lithium neodymium sulfide (LiNdS$_{2}$) [R$\bar{3}$m, no. 166] by GGA-PBE => mass density 4.02 g/cc, energy above the lowest-energy combination of other phases 16 meV atom⁻¹